Calculated properties

TaMoSe4 [Pmma], sheet, 2 layers by HISS -> work function Φ 5.82 eV